[r2SCAN+SOC] MgSr2Sb2 (Cmc2_1, #36), electron transport: Seebeck coefficient at 300 K (doping 1e+18 per cm³) = -384 μV/K, Seebeck coefficient at 300 K (doping 1e+19 per cm³) = -195 μV/K, Seebeck coefficient at 300 K (doping 1e+20 per cm³) = -59 μV/K
[r2SCAN+SOC] Al10PdBa3O20 (C2/m, #12), electron transport (remark: The electrons are so heavy that they may hop rather than move in bands, which the calculation assumes): Seebeck coefficient at 300 K (doping 1e+18 per cm³) = -732 μV/K, Seebeck coefficient at 300 K (doping 1e+19 per cm³) = -534 μV/K, Seebeck coefficient at 300 K (doping 1e+20 per cm³) = -334 μV/K, Seebeck coefficient at 300 K (doping 1e+21 per cm³) = -118 μV/K
[HSE06+SOC] HfFeIrAl (F-43m), electrons: Seebeck coefficient at 300 K (doping 1e+18 per cm³) = -702 μV/K, Seebeck coefficient at 300 K (doping 1e+19 per cm³) = -504 μV/K, Seebeck coefficient at 300 K (doping 1e+20 per cm³) = -306 μV/K, Seebeck coefficient at 300 K (doping 1e+21 per cm³) = -119 μV/K
[r2SCAN+SOC] Ga4CaO7 (C2/c, #15), electron transport: Seebeck coefficient at 300 K (doping 1e+18 per cm³) = -366 μV/K, Seebeck coefficient at 300 K (doping 1e+19 per cm³) = -180 μV/K, Seebeck coefficient at 300 K (doping 1e+20 per cm³) = -53 μV/K
[HSE06+SOC] YLiS2 (R-3m, #166), electron transport: Seebeck coefficient at 300 K (doping 1e+18 per cm³) = -514 μV/K, Seebeck coefficient at 300 K (doping 1e+19 per cm³) = -317 μV/K, Seebeck coefficient at 300 K (doping 1e+20 per cm³) = -139 μV/K, Seebeck coefficient at 300 K (doping 1e+21 per cm³) = -36 μV/K
[r2SCAN+SOC] SrMg2BiSb (P3m1), holes (remark: The undoped crystal's own electrons and holes change the coefficient by 10 μV/K or more up to 10¹⁸ per cm³ at 900 K, and the second set's often at heavier doping and lower temperature too. Those values hang on the gap, and on giving electrons and holes the same relaxation time. r2SCAN usually makes a gap too narrow. HSE06 gives these bands a gap of 0.86 eV): Seebeck coefficient at 300 K (doping 1e+18 per cm³) = 347 μV/K, Seebeck coefficient at 300 K (doping 1e+19 per cm³) = 180 μV/K, Seebeck coefficient at 300 K (doping 1e+20 per cm³) = 76 μV/K
[HSE06+SOC] TlIO4 (I41/a), electrons: Seebeck coefficient at 300 K (doping 1e+18 per cm³) = -570 μV/K, Seebeck coefficient at 300 K (doping 1e+19 per cm³) = -373 μV/K, Seebeck coefficient at 300 K (doping 1e+20 per cm³) = -186 μV/K, Seebeck coefficient at 300 K (doping 1e+21 per cm³) = -57 μV/K
[HSE06+SOC] Mo2AlKO8 (P-3m1, #164), mobile holes (h⁺): Seebeck coefficient at 300 K (doping 1e+18 per cm³) = 664 μV/K, Seebeck coefficient at 300 K (doping 1e+19 per cm³) = 466 μV/K, Seebeck coefficient at 300 K (doping 1e+20 per cm³) = 270 μV/K, Seebeck coefficient at 300 K (doping 1e+21 per cm³) = 109 μV/K
[HSE06+SOC] SnSr3Te4 (P4/mmm, #123), electron transport: Seebeck coefficient at 300 K (doping 1e+18 per cm³) = -402 μV/K, Seebeck coefficient at 300 K (doping 1e+19 per cm³) = -210 μV/K, Seebeck coefficient at 300 K (doping 1e+20 per cm³) = -62 μV/K, Seebeck coefficient at 300 K (doping 1e+21 per cm³) = -37 μV/K
[HSE06+SOC] VAlO4 (P-1, #2), mobile holes (h⁺) (remark: The holes are so heavy that they may hop rather than move in bands, which the calculation assumes): Seebeck coefficient at 300 K (doping 1e+18 per cm³) = 695 μV/K, Seebeck coefficient at 300 K (doping 1e+19 per cm³) = 497 μV/K, Seebeck coefficient at 300 K (doping 1e+20 per cm³) = 299 μV/K, Seebeck coefficient at 300 K (doping 1e+21 per cm³) = 103 μV/K
[r2SCAN+SOC] SnInAuSe3 (Cmcm, #63), electron transport (remark: The undoped crystal's own electrons and holes change the coefficient by 10 μV/K or more up to 10¹⁹ per cm³ at 600 K and up to 10¹⁹ at 900 K, and the second set's often at heavier doping and lower temperature too. Those values hang on the gap, and on giving electrons and holes the same relaxation time. r2SCAN usually makes a gap too narrow. HSE06 gives these bands a gap of 0.63 eV): Seebeck coefficient at 300 K (doping 1e+18 per cm³) = -460 μV/K, Seebeck coefficient at 300 K (doping 1e+19 per cm³) = -269 μV/K, Seebeck coefficient at 300 K (doping 1e+20 per cm³) = -117 μV/K, Seebeck coefficient at 300 K (doping 1e+21 per cm³) = -30 μV/K
[r2SCAN+SOC] BaNpO4(OH)·H2O (P-1, #2), mobile holes (h⁺) (remark: The undoped crystal's own electrons and holes change the coefficient by 10 μV/K or more up to 10¹⁸ per cm³ at 900 K, and the second set's often at heavier doping and lower temperature too. Those values hang on the gap, and on giving electrons and holes the same relaxation time. r2SCAN usually makes a gap too narrow. HSE06 gives these bands a gap of 3.18 eV; The holes are so heavy that they may hop rather than move in bands, which the calculation assumes): Seebeck coefficient at 300 K (doping 1e+18 per cm³) = 669 μV/K, Seebeck coefficient at 300 K (doping 1e+19 per cm³) = 471 μV/K, Seebeck coefficient at 300 K (doping 1e+20 per cm³) = 276 μV/K, Seebeck coefficient at 300 K (doping 1e+21 per cm³) = 95 μV/K
[HSE06+SOC] ScKF4 (C2/m, #12), electron transport: Seebeck coefficient at 300 K (doping 1e+18 per cm³) = -669 μV/K, Seebeck coefficient at 300 K (doping 1e+19 per cm³) = -470 μV/K, Seebeck coefficient at 300 K (doping 1e+20 per cm³) = -269 μV/K, Seebeck coefficient at 300 K (doping 1e+21 per cm³) = -51 μV/K
[HSE06+SOC] AlCdSbSe (R3m, #160), electron transport: Seebeck coefficient at 300 K (doping 1e+18 per cm³) = -240 μV/K, Seebeck coefficient at 300 K (doping 1e+19 per cm³) = -87 μV/K, Seebeck coefficient at 300 K (doping 1e+20 per cm³) = -24 μV/K
[hybrid DFT (HSE06)] RbHoS2 (R-3m), holes: Seebeck coefficient at 300 K (doping 1e+18 per cm³) = 564 μV/K, Seebeck coefficient at 300 K (doping 1e+19 per cm³) = 367 μV/K, Seebeck coefficient at 300 K (doping 1e+20 per cm³) = 182 μV/K, Seebeck coefficient at 300 K (doping 1e+21 per cm³) = 41 μV/K
[HSE06+SOC] Ti3GeO8 (C222, #21), mobile holes (h⁺): Seebeck coefficient at 300 K (doping 1e+18 per cm³) = 714 μV/K, Seebeck coefficient at 300 K (doping 1e+19 per cm³) = 516 μV/K, Seebeck coefficient at 300 K (doping 1e+20 per cm³) = 320 μV/K, Seebeck coefficient at 300 K (doping 1e+21 per cm³) = 141 μV/K